First-principles data

DD-PBE0 on HSE06 geometries gives a Ni substitutional on Ti in rutile titanium dioxide (charge -2, spin 1, about D2h symmetry, nucleus: Ni with 6 O at 2.04 to 2.05 Å, part of the defect and with the most spin) (remark: not checked against measurements) a nickel-61 quadrupolar coupling constant C_Q of 5.60 MHz.